ZnScVO4 [C2/m] | r²SCAN+U shifted to the HSE06 gap | refractive index at 589 nm (along c): 2.06 | refractive index at 589 nm (along b): 2.07 | refractive index at 589 nm (perpendicular to the bc plane): 2.10